Calculated properties

Formula, Case, Theory, Remark, Result
the reaction Ir(MeCp)(chd)* + H* → Ir(chd)* + MeCpH* on Ir(111), "MeCpH: 1-methylcyclopentadiene, chd: 1,3-cyclohexadiene", RPBE//rev-vdW-DF2, this method puts whole depositions too far uphill, "reaction energy relative to isolated adsorbed species, without coadsorbate interactions -1.98 eV"
reaction NiCp(NO)* → Ni(NO)* + (Cp)* on Al/Ni-terminated NiAl(110), -, RPBE//rev-vdW-DF2, this method puts whole depositions too far uphill, "reaction energy relative to isolated adsorbed species, without coadsorbate interactions 1.01 eV"
"hydroxylated monoclinic ZrO2(-111), with 4.5 bridging OH per nm²", "reaction O-H* + Hf(NO3)4 → O-Hf(NO3)3* + HNO3, 1.33 nm² cell", rev-vdW-DF2//r2SCAN+rVV10, not checked against measurements, "final-state energy with products adsorbed, relative to reactants at infinite separation -1.59 eV; ΔE_rxn (separated reactants → separated products) -0.75 eV; overall energy change from isolated reactants to isolated products (with annealing of the surface) -1.22 eV; energy cost of desorbing the volatile by-product 0.83 eV"
dissociation of adsorbed CO2 into adsorbed CO and O on O-precovered Ru(10-15) (8.9 O atoms per nm²), 1.35 nm² surface supercell, optB88-vdW//rev-vdW-DF2, "not checked against measurements; the layer rearranges into a higher form than its reference, and a lower one may exist; the search may have missed a lower arrangement of the layer", "reaction energy relative to isolated adsorbed species, without coadsorbate interactions 0.26 eV"
organosilicate glass (SiCOH) with one methyl group to three Si (modelled as Si30C10O55H30), "reaction Si-CH3 + HF → Si-F + CH4 of one molecule with one Si-CH3 bond, mean over 3 typical bonds", r2SCAN+rVV10, this method missed its lab check on reaction energies; the glass is a bond-switching model, "final-state energy relative to the free reactant molecule and pristine glass (by-product in the gas phase, negative if exoergic) -1.53 eV"
"amorphous SiO2 with 4.1 OH per nm², carrying the product of O-H* + Mo(C6H6)2 → O-Mo(C6H6)(C6H6·H)*", "reaction Mo(C6H6)(C6H6·H)* + H2 → MoH(C6H6)* + C6H6·H2, 1.45 nm² surface unit cell", rev-vdW-DF2//r2SCAN+rVV10, not checked against measurements; one patch of a glass that a learned potential made; the precursor's own reaction is doubtful; the slab has a lower form, "final-state energy with products adsorbed, relative to reactants at infinite separation 0.33 eV; ΔE_rxn (separated reactants → separated products) 1.70 eV; energy cost of desorbing the volatile by-product 1.37 eV"
amorphous Al2O3 with 7.2 OH/nm², "reaction Mo(C6H6)2 → Mo(C6H6)* + C6H6 at a full inhibitor layer of bis(dimethylamino)dimethylsilane (bound by SiMe2(NMe2)2 + H* → SiC4H12N* + C2H7N; 1.8 per nm²), less one molecule per cell,, 1.11 nm² surface unit cell", optB88-vdW//r2SCAN+rVV10, not checked against measurements; a structure isn't fully relaxed; one patch of a glass that a learned potential made; the slab has a lower form, ΔE_rxn (separated reactants → separated products) 1.53 eV
the reaction CHNH* → CNH* + H* on Mo(321), -, optB88-vdW//rev-vdW-DF2, not checked against measurements, "reaction energy relative to isolated adsorbed species, without coadsorbate interactions -0.41 eV"
clean Rh(111), "reaction BuSH → SBu* + H* (by S-H scission; BuSH = butanethiol), 0.99 nm² surface unit cell", optB88-vdW//r2SCAN+rVV10, not checked against measurements; its electronic state is in doubt; r2SCAN+rVV10's magnetism here may be an artefact, "annealed-surface reaction energy, separated reactants to adsorbed products -2.62 eV"
amorphous hydrogenated silicon carbonitride (a-SiCN:H) containing 39 at.% hydrogen (Si36N22C28H54 model), "reaction Si-C + HF → Si-F + H-C of one molecule with one Si-C bond, arithmetic mean across 3 typical bonds", PBE0-D3(BJ) on r2SCAN+rVV10 geometries, the same calculation in r2SCAN+rVV10 missed its lab check on reaction energies; the glass is a bond-switching model, E(product) − E(empty glass) − E(free molecule) -0.20 eV
the reaction CCCCC* → CCC* + C2* on Si-terminated PtSi(011) (axes b < a < c), -, optB88-vdW//rev-vdW-DF2, not checked against measurements; the surface itself rearranges, "reaction energy relative to isolated adsorbed species, without coadsorbate interactions 1.38 eV"
bare Cu(111), "reaction Ru(tmm)(CO)3 → Ru(tmm)(CO)2* + CO* (Ru(tmm)(CO)3 = tricarbonyl(trimethylenemethane)ruthenium) at a full inhibitor layer of acetylacetone (enol) (bound by Hacac → C5H7O2* + ½ H2; 2.7 per nm²), less one molecule per cell,, 1.48 nm² cell", rev-vdW-DF2//r2SCAN+rVV10, "not checked against measurements; the inhibitors move aside, over an unknown barrier", "final-state energy with products adsorbed, relative to reactants at infinite separation -0.89 eV"
amorphous TiO2 with 4.1 OH per nm², "reaction O-H* + Hf(NMe2)4 → O-Hf(NMe2)3* + HNMe2 (Hf(NMe2)4 = tetrakis(dimethylamido)hafnium) at a full inhibitor layer of bis(dimethylamino)dimethylsilane (bound by SiMe2(NMe2)2 + H* → SiC4H12N* + C2H7N; 2.0 per nm²), 1.46 nm² cell", optB88-vdW//r2SCAN+rVV10, not checked against measurements; one patch of a glass that a learned potential made, "final-state energy with products adsorbed, relative to reactants at infinite separation -1.86 eV; ΔE_rxn (separated reactants → separated products) -1.23 eV"
P2O5-SiO2 glass with an atomic ratio Si:P of 8:1 (model composition Si32P4O74), "reaction P-O + NH3 → P-NH2 + H-O of one molecule with one P-O bond, one site selected for a low-lying product, d(P–O) = 1.58 Å, ∠P–O–Si = 147°, attacked P with 4 O neighbors, leaving O with 1 P and 1 Si", rev-vdW-DF2 on r2SCAN+rVV10 geometries, the same calculation in r2SCAN+rVV10 missed its lab check on reaction energies; the glass is a bond-switching model, E(product) − E(empty glass) − E(free molecule) -0.40 eV
"GaN(0001), with three Cl for every four top Ga atoms", "etch step *GaCl2 + *N + HF(g) + HF(g) → *GaCl2-F + *N-H + HF(g) (HF splitting its H-F bond over GaCl2 and N, with a second HF as the proton's relay), 1.05 nm² cell", rev-vdW-DF2//r2SCAN+rVV10, not checked against measurements; other bonds change too; the polar slab has an unscreened field, "energy of the separated products relative to the separated reactants, at the most favourable site found 0.58 eV"
splitting of SiFCH3* into CH3* and SiF* on the TaSi2(10-12) surface with silicon as the outermost layer, -, rev-vdW-DF2, not checked against measurements, "reaction energy relative to isolated adsorbed species, without coadsorbate interactions -0.31 eV"
a-Si:H supercell of composition H12Si108 (hydrogen atomic fraction 10%), "reaction Si-Si + H2O → Si-OH + H-Si of one molecule with one Si-Si bond, at one 2.45 Å bond picked for a low transition state, with the attacked Si bonded to 1 H and 3 Si, and the leaving Si to 4 Si at angles of 109°, 119° and 122° to the bond", r2SCAN on r2SCAN+rVV10 geometries, the same calculation in r2SCAN+rVV10 missed its lab check on reaction energies; a learned potential made the glass; some cells of the glass have a lower form; includes a settling of the glass itself, E(product) − E(empty glass) − E(free molecule) -1.84 eV
the reaction Si3H8* → SiH3SiHSiH3* + H* on Ni-terminated δ-Ni2Si(100) (axes b < a < c), -, RPBE//rev-vdW-DF2, not checked against measurements; an adsorbate has partly split; a bond is so stretched that an adsorbate may be little more than its pieces, "reaction energy relative to isolated adsorbed species, without coadsorbate interactions -0.66 eV"
reaction Ta((CH3)3CN)* → Ta* + (CH3)3CN* on N-terminated ε-TaN(10-11), -, optB88-vdW//rev-vdW-DF2, this method puts whole depositions too far uphill, "reaction energy relative to isolated adsorbed species, without coadsorbate interactions 0.26 eV"
elementary step NH3* + F* → NH2* + HF* on Ni/Si-terminated NiSi(111), -, rev-vdW-DF2, not checked against measurements, "reaction energy relative to isolated adsorbed species, without coadsorbate interactions 1.65 eV"
formation of Al(N(CH3)2)* and H* from AlH(N(CH3)2)* on the Al3Sc(111) surface terminated by Al and Sc atoms, -, rev-vdW-DF2, this method puts whole depositions too far uphill, "reaction energy relative to isolated adsorbed species, without coadsorbate interactions 0.10 eV"
amorphous HfO2 with 6.7 OH/nm², "reaction O-[C6H11]* + HfCp(NMe2)3 → O-Hf(C5H5)(NMe2)2* + [C6H11]NMe2 (HfCp(NMe2)3 = (cyclopentadienyl)tris(dimethylamido)hafnium) at a full inhibitor layer of 3-hexyne (bound by hexyne + H* → C6H11*; 2.5 per nm²), less one molecule per cell,, 1.19 nm² surface unit cell", rev-vdW-DF2//r2SCAN+rVV10, not checked against measurements; one patch of a glass that a learned potential made, "final-state energy with products adsorbed, relative to reactants at infinite separation -1.69 eV; ΔE_rxn (separated reactants → separated products) -1.18 eV"
elementary step Al(N(CH3)2)2* + RhCl(PF3)2* → Al(N(CH3)2)2Cl* + Rh(PF3)2* on RhAl(110) with mixed Al/Rh termination, -, r2SCAN+rVV10//rev-vdW-DF2, this method puts whole depositions too far uphill, "reaction energy relative to isolated adsorbed species, without coadsorbate interactions -1.04 eV"
the reaction Ti(cyclo[CCHCHCHCH])Cl3* → TiCl3* + cyclo[CCHCHCHCH]* on Si-terminated C54-TiSi2(111), -, RPBE//rev-vdW-DF2, this method puts whole depositions too far uphill; the surface itself rearranges, "reaction energy relative to isolated adsorbed species, without coadsorbate interactions 0.76 eV"